LAK predicts that Bi substituting for Si (next to 3 Ge, 2 Si and 5 W) in W3GeSi5 (Fmm2) (1 in 15) has a density of states within about 0.4 eV of the Fermi level of 0.141 states/eV per atom.
Stillinger-Weber (force field) predicts that Cd2HgZn2S5 (R3m) (remark: without LO-TO splitting) has a highest zone-center phonon of 447 cm-1.
PBE gives the (100) Bi₂CaMn surface (P4/nmm) (slab thickness = 6.8 Å) (remark: not the ground state) a magnetic moment of 0.62 μB/atom.
vdW-DF-cx gives AuPdSn₈ (C222) a density of states within about 0.2 eV of the Fermi level of 0.378 states/eV per atom.
PBE predicts that Ge₅N₈Si (I4̄) (remark: doubtful) has a hole mass (harmonic mean over directions) of 1.495 m_e.
BLYP gives Ba₂MnO₃ (C2/c) (remark: not the ground state) a largest spin moment on one atom of 4.203 μB.
WC predicts that the (001) PdSi surface (Pmmn) (slab thickness = 5.0 Å) has a density of states within about 0.2 eV of the Fermi level of 0.421 states/eV per atom.
MACE-MPA-0 (machine-learned potential) gives Al₃GaIn₄O₁₂ (R3) a bulk modulus of 168 GPa.